Calculated properties

CuSeO4 (P-1) by r2SCAN+U+rVV10 → largest site-resolved magnetic moment 0.74 μB, saturation magnetization 0.00 T, magnetic energy difference ΔE = E_other − EFM (lowest-energy other order) -14 meV per magnetic atom [measured: CuSeO4 (Pnma): ordered moment 0.9 μB (for Cu, 7.2 K)]
PtRuP8F24 (C2) by HSE06+D3 → V/N 16.6 A^3/atom
Y4Sc2O9 (C2/m) by G₀W₀@r2SCAN → quasi-particle gap from single-shot GW 6.12 eV
ordered ZnTe0.8Se0.2 (P3m1) by r2SCAN+rVV10 → bulk elastic modulus 54 GPa
Ba3Pt4Au11 (P-62m) by r2SCAN meta-GGA → mass density 14.51 g cm⁻³, energy relative to the most stable decomposition products 18 meV/atom, cohesive energy per atom 4.18 eV atom⁻¹, density of states at the Fermi energy 0.22 per eV per atom
(10-1)-oriented Cs2BeI4 surface (P2_1/m) by r2SCAN+rVV10 (remark: edges about 0.8 eV deeper on a face of like energy) → semi-local DFT ionization potential (IP) 5.34 eV, χ (semilocal DFT) 0.81 eV
BaCaGe (Pnma) by r2SCAN meta-GGA → bulk elastic modulus 32 GPa
CsNd2CuSe4 (C2/m) by HSE06 hybrid DFT → enthalpy of formation -1.69 eV atom⁻¹